| compound | symmetry | system | method | volume [Å³ per atom] |
|---|---|---|---|---|
| Cs2CaH2F2 | I4/mmm | P = 1 GPa | optB88-vdW | 22 |